{"formula": "orthorhombic LaMg₂Ni", "sg": "Cmcm, orthorhombic", "xc": "r²SCAN", "F_vib(50 K) [meV per atom]": 28, "F_vib(100 K) [meV per atom]": 23, "F_vib(200 K) [meV per atom]": 2, "F_vib(298 K) [meV per atom]": -31, "F_vib(600 K) [meV per atom]": -173, "F_vib(1000 K) [meV per atom]": -422}
{"formula": "RbCuBr3", "sg": "I4/mmm", "xc": "r2SCAN+rVV10", "F_vib(50 K) [meV per atom]": 16, "F_vib(100 K) [meV per atom]": 7, "F_vib(200 K) [meV per atom]": -27, "F_vib(298 K) [meV per atom]": -72, "F_vib(600 K) [meV per atom]": -254, "F_vib(1000 K) [meV per atom]": -556}
{"formula": "wolframite-type FeNbO₄", "xc": "r2SCAN+U", "F_vib(50 K) [meV per atom]": 70, "F_vib(100 K) [meV per atom]": 69, "F_vib(200 K) [meV per atom]": 62, "F_vib(298 K) [meV per atom]": 48, "F_vib(600 K) [meV per atom]": -31, "F_vib(1000 K) [meV per atom]": -191}
{"formula": "tetragonal Ag₂MnAlTe₄", "sg": "I4̄, tetragonal", "xc": "r2SCAN+rVV10", "F_vib(50 K) [meV per atom]": 22, "F_vib(100 K) [meV per atom]": 14, "F_vib(200 K) [meV per atom]": -16, "F_vib(298 K) [meV per atom]": -56, "F_vib(600 K) [meV per atom]": -224, "F_vib(1000 K) [meV per atom]": -506}
{"formula": "β-BeI₂", "xc": "r2SCAN+rVV10", "F_vib(50 K) [meV per atom]": 35, "F_vib(100 K) [meV per atom]": 28, "F_vib(200 K) [meV per atom]": 3, "F_vib(298 K) [meV per atom]": -32, "F_vib(600 K) [meV per atom]": -181, "F_vib(1000 K) [meV per atom]": -436}
{"formula": "tetragonal MgBeSi₂P₄", "sg": "I4̄, tetragonal", "xc": "r²SCAN", "F_vib(50 K) [meV per atom]": 61, "F_vib(100 K) [meV per atom]": 60, "F_vib(200 K) [meV per atom]": 52, "F_vib(298 K) [meV per atom]": 36, "F_vib(600 K) [meV per atom]": -50, "F_vib(1000 K) [meV per atom]": -220}
{"formula": "orthorhombic GeO", "sg": "P2₁2₁2₁, orthorhombic", "xc": "r²SCAN", "F_vib(50 K) [meV per atom]": 53, "F_vib(100 K) [meV per atom]": 51, "F_vib(200 K) [meV per atom]": 37, "F_vib(298 K) [meV per atom]": 16, "F_vib(600 K) [meV per atom]": -89, "F_vib(1000 K) [meV per atom]": -285}
{"formula": "winstanleyite (TiTe₃O₈)", "xc": "r²SCAN", "F_vib(50 K) [meV per atom]": 64, "F_vib(100 K) [meV per atom]": 62, "F_vib(200 K) [meV per atom]": 51, "F_vib(298 K) [meV per atom]": 33, "F_vib(600 K) [meV per atom]": -60, "F_vib(1000 K) [meV per atom]": -239}
{"formula": "cubic Tl₃VSe₄", "sg": "I4̄3m, cubic", "xc": "r2SCAN+rVV10", "F_vib(50 K) [meV per atom]": 18, "F_vib(100 K) [meV per atom]": 7, "F_vib(200 K) [meV per atom]": -28, "F_vib(298 K) [meV per atom]": -75, "F_vib(600 K) [meV per atom]": -262, "F_vib(1000 K) [meV per atom]": -570}
{"formula": "Hf3ZrS8", "sg": "R-3m", "xc": "r2SCAN+rVV10", "F_vib(50 K) [meV per atom]": 39, "F_vib(100 K) [meV per atom]": 36, "F_vib(200 K) [meV per atom]": 20, "F_vib(298 K) [meV per atom]": -6, "F_vib(600 K) [meV per atom]": -127, "F_vib(1000 K) [meV per atom]": -346}
{"formula": "BaFe2(P2O7)2", "sg": "C2/c", "xc": "r2SCAN+U", "F_vib(50 K) [meV per atom]": 92, "F_vib(100 K) [meV per atom]": 90, "F_vib(200 K) [meV per atom]": 82, "F_vib(298 K) [meV per atom]": 68, "F_vib(600 K) [meV per atom]": -8, "F_vib(1000 K) [meV per atom]": -159}
{"formula": "Y2TeO6", "sg": "P212121", "xc": "r²SCAN", "F_vib(50 K) [meV per atom]": 69, "F_vib(100 K) [meV per atom]": 67, "F_vib(200 K) [meV per atom]": 59, "F_vib(298 K) [meV per atom]": 43, "F_vib(600 K) [meV per atom]": -40, "F_vib(1000 K) [meV per atom]": -206}